Calculated properties

[ωB97M-V//ωB97X-D3(BJ)] the gas-phase dissociation Zn(SiH3)⁺ → Zn + SiH3⁺ (remark: not checked against measurements): fragmentation energy at 0 K = 1.80 eV
[HSE06 ΔSCF on r2SCAN+rVV10 geometries] a-InGaZnO₄ (6.9 OH/nm²), surface Ga atom (bonded to 3 O, and to O of the adsorbate; 1.3 Å below the adsorbate-free surface's top heavy atom) beside intact adsorbed hexafluoroacetylacetone (enol), surface coverage 0.86 nm⁻² (remark: its lab check passed, but had no case like this; one small patch, and a learned potential made the glass; the surface is metastable, as it has a lower form; its calibration, in a metal, may not carry over; at best metastable, as a reacted form is lower; a bond of the surface opens): Ga 2p3/2 core-level binding energy (CLBE, from the surface's pre-adsorption vacuum level, aligned to one measured peak) = 1122.74 eV
[HSE06] polar-oriented Al₀.₂₅Ga₀.₇₅N with Si₃N₄ overlayers, N atom (bonded to 1 H at 1.02 Å and 3 Si at 1.79 to 1.90 Å; 3.5 Å from the defect's centre; 3.2 Å into the amorphous Si3N4 from the interface at the metal face (0001) of Al0.25Ga0.75N) at an N vacancy (charge -1; 3.4 Å into the amorphous Si3N4 from the interface at the metal face (0001) of Al0.25Ga0.75N) in a stack (remark: one small model of the interface): net charge on N from ground-state IAO population analysis = -0.94 e
[r2SCAN-D4//PBE0-D3(BJ)] gas-phase reaction [GaMe3]2 → 2 GaMe3: enthalpy change of dissociation at 298 K = 33.3 kJ/mol
[transition-state theory on optB88-vdW//r2SCAN+rVV10] bare Cu(111), RuO4 adsorbed on a full inhibitor layer of CF3COOH (bound by CF3COOH → C2O2F3* + ½ H2; 6.1 per nm²), less one molecule per cell,, 1.48 nm² cell, gas at 10 Pa (remark: not checked against measurements; the inhibitors move aside, over an unknown barrier; with estimated vibrations): log10 of the equilibrium fractional coverage of the molecular (non-dissociated) precursor state at 250 °C, ignoring its reactions = 0.0
[ωB97M(2)//PBE0-D3(BJ)] gas-phase reaction Ba(NMe2)2 → BaH(NMe2) + MeN=CH2 (remark: not checked against measurements; the saddle lies below the separated products): single-step enthalpy barrier at 298 K = 105.6 kJ/mol
[r2SCAN molecular dynamics] clean W(100) surface, one impact of a neutral 8 eV He atom, incident along the normal, on a line that passes 1.27 Å from W at the top and 1.01 Å from W 1.5 Å below the top, slab at 0 K (remark: the error in the total energy is over a tenth of the energy lost; one trajectory, not a mean): final kinetic energy Ek of the atoms left behind after a 122 fs simulation = 0.17 eV, ΔE_pot(t_end = 122 fs) = 0.22 eV, energy lost to the surrounding solid (modeled as damping) by the end of the simulation at 122 fs = 0.03 eV
[r2SCAN on r2SCAN+rVV10 geometries] Ta_Ti at the 180° domain wall parallel to (100) in the tetragonal phase of BaTiO₃, a and b fixed to the SrTiO₃ lattice, q = +1, defect site (0.5, 0.5, 0.5) in the paraelectric reference cell, 65 Å² of wall per defect (remark: not checked against measurements; uncorrected for its images' field, which can attract the wall): defect–wall interaction energy, with attraction counted as positive = 0.006 eV, magnitude of the defect energy difference between the two domains = 0.000 eV
[r2SCAN+rVV10] polar orthorhombic (Pca21) Hf₀.₅Zr₀.₅O₂ with La on 6.25% of the cation sites and compensating vacancies on 1.56% of the O sites, (111) epitaxial film, +3% biaxial strain, alloy modeled by one Hf₁₅Zr₁₅La₂O₆₃ SQS: V per cation = 35.27 Å³, average polar anion displacement relative to the fluorite structure = 0.234 Å, σ∥ (mean in-plane stress, tensile positive) = 7.8 GPa
[scalar-relativistic Hartree-Fock] pair of neutral S and Mn atoms in vacuum, most stable electronic state found, E = 0 for the dissociated atoms (remark: not checked against measurements): energy relative to the separated atoms at R = 0.5 Å = 822.0 eV, energy relative to the separated atoms at R = 0.6 Å = 482.4 eV, energy relative to the separated atoms at R = 0.7 Å = 291.8 eV, energy relative to the separated atoms at R = 0.8 Å = 173.4 eV, energy relative to the separated atoms at R = 0.9 Å = 106.8 eV, energy relative to the separated atoms at R = 1 Å = 68.63 eV
[harmonic free energies on RPBE//rev-vdW-DF2] an adlayer of atomic N on Si-terminated Mo5Si3(110), 1.01 nm² cell (remark: not checked against measurements; rough, and ignores reactions): steady coverage at thermodynamic equilibrium under 10 Pa N₂ at 200 °C = 0.0 per nm², steady coverage at thermodynamic equilibrium under 10 Pa N₂ at 300 °C = 0.0 per nm², steady coverage at thermodynamic equilibrium under 10 Pa N₂ at 400 °C = 0.0 per nm²
[HSE06] cubic Sc₂O₃ in #206, Na interstitial (Naᵢ) (remark: a lower state may be missing; the carriers may be the host's own; a further charge may be stable; this method missed its lab check): q_max (stable charge states) = 1 e, lowest stable charge state = 0.00 e
[ωB97M-V//ωB97X-D3(BJ)] the gas-phase dissociative electron attachment e⁻ + Ge(OH)(acac) → Ge(OH) + acac⁻, acac: acetylacetonato (remark: not checked against measurements): minimum energy thermochemically required for the reaction at 0 K = 1.34 eV
[r2SCAN-D4//ωB97X-D3(BJ)] the gas-phase ion-pair formation e⁻ + CF3OCF=CF2 → CF3O⁻ + C2F3⁺ + e⁻, parent molecule: perfluoro(methyl vinyl ether) (remark: not checked against measurements; a ground state's spin is unsure): minimum energy thermochemically required for the reaction at 0 K = 9.82 eV
[ωB97M-V//ωB97X-D3(BJ)] gas-phase dissociative ionization e⁻ + CoCp(OH2) → Co(OH2) + Cp⁺ + 2 e⁻ (remark: not checked against measurements): minimum energy thermochemically required for the reaction at 0 K = 11.56 eV
[BEEF-vdW on rescaled rev-vdW-DF2 geometries] Al-terminated Al₃Ta(110) surface with one Al atom at 5.3 Å depth replaced by In (remark: the same calculation in rev-vdW-DF2 missed its lab check on pure metals): E_form(In_Al) with respect to InH₃(g) − 3/2 H₂(g) and solid Al = -0.74 eV
[r2SCAN+rVV10//rev-vdW-DF2] cyclo-CH(SiCl₂)CHCHCHCH adsorption structure on CoSi(100) with Co/Si surface termination (remark: the same calculation in rev-vdW-DF2 missed its lab check; the slab's lower magnetic state isn't used): formation energy w.r.t. HCl(g) + SiH₄(g) + CH₄(g) + H₂(g) = 2.39 eV
[ωB97M-V/SMD//B3LYP-D4] second transition state in the aqueous cleavage of the Si-O bond of Si(OSiH3)2(NH2)-OSiH3 (a cluster model of silicon oxynitride) by H3PO4, 3 further explicit waters, etchant at 1 mol/L, associative path; at this point: Si-O forms: WBI of the Si–O bond to the leaving group = 0.63, IAO atomic charge at the Si centre = 1.84 e, charge of the departing O atom in the intrinsic atomic orbital basis = -1.01 e, Si-O WBO (bond being formed) = 0.07
[r2SCAN+rVV10] 4H-SiC(0001), with one H on each top Si atom, etch step (*C)3SiH + HF(g) → (*C)2SiHF + *CH (HF breaking the Si-C back bond), 0.98 nm² cell (remark: on the hexagonally stacked one of this polytype's two terraces): Δμz per cell (surface with adsorbed products − initial surface, z pointing out of the surface) = -0.04 e Å
[HSE06 on r2SCAN geometries] amorphous multicomponent oxide with In, Ga and Zn cations in a mole ratio of 4:1:1, O atom (neighbours In at 2.09 Å (which has 5 O), In at 2.18 Å (5 O), In at 2.27 Å (5 O), In at 2.41 Å (5 O); 2.61 Å from the defect) at an O vacancy (charge 0; the missing O was bonded to 2 In and 1 Ga; nearest metals In at 1.6 Å, In at 1.8 Å, Ga at 2.8 Å, In at 3.2 Å and In at 3.9 Å) (remark: such values missed their lab check; a learned potential made the glass; includes a lasting rearrangement of the glass): nuclear quadrupole coupling constant C_Q of ¹⁷O = 2.70 MHz, asymmetry parameter of the nuclear quadrupole interaction = 0.85
[a collision-limit estimate on r2SCAN-D4//PBE0-D3(BJ)] the gas-phase reaction SeH(OEt) → SeH + OEt (remark: not checked against measurements): log10 of the upper-bound first-order rate constant (s⁻¹) in the high-pressure limit at 200 °C = -3.6, log10 of the upper-bound first-order rate constant (s⁻¹) in the high-pressure limit at 300 °C = 0.2, log10 of the upper-bound first-order rate constant (s⁻¹) in the high-pressure limit at 400 °C = 2.8
[ωB97M-V//ωB97X-D3(BJ)] the gas-phase dissociative electron attachment e⁻ + AlHPh → AlH⁻ + Ph (remark: not checked against measurements): minimum energy thermochemically required for the reaction at 0 K = 2.22 eV
[r2SCAN+rVV10] Ru(0001), with a quarter layer of O in hcp hollows (2×2), reaction HfCl4 → HfCl3* + Cl* (dissociative adsorption), 1.01 nm² cell (remark: not checked against measurements): energy of adsorption before reaction, with negative values for bound states = -2.81 eV, ΔE_rxn from the separated reactants to the product = -2.68 eV
[RPBE//rev-vdW-DF2] the reaction star-C4* → CCC* + C* on Ru/Si-terminated CsCl-type RuSi(110), star-C4: three bare carbon atoms around a fourth: activation energy (Ea) relative to the adsorbed reactant state = 1.26 eV